Calculated properties

formula  symmetry  system  method  remark  result
Al2SnI6  R3  -  SevenNet-0+D3(BJ) (machine-learned potential)  -  heat of formation -0.85 eV/atom
V3Mo  Fm-3m  -  PET-OMAD-S (machine-learned potential)  -  speed of sound (longitudinal, polycrystalline) 5.354 km s⁻¹; vt (polycrystal) 1.808 km s⁻¹; Debye temperature ΘD from the average sound velocity 257.4 K
Cd4SSeTe2  R3m  +1% biaxial strain in (0001), no Poisson relaxation  HSE06 hybrid DFT  without LO-TO splitting  highest phonon wavenumber at q = 0 (without LO–TO splitting) 263 cm⁻¹
Ge2BiGaTe5  Cm  -  HSE06 hybrid DFT  -  average electron effective mass 0.21 m₀
Mg3Mn3Se4Te2  P3m1  -  v2-sregTM  not the ground state  largest local spin magnetic moment μ_spin 4.415 Bohr magnetons
CaNiGa2  Cmcm  -  HSE06 hybrid DFT  doubtful: it includes the strain energy of another functional's geometry  heat of formation -0.52 eV/atom
Ti2CuAg3  P-6m2  -0.75% biaxial strain in the (11-20) plane  HSE06 hybrid DFT  -  calculated band gap 0.00 eV
CdHfN2  R-3m  under biaxial strain of -0.8% in the (0001) plane  PET-OMat-S (machine-learned potential)  -  atomic volume 12.7 Å^3/atom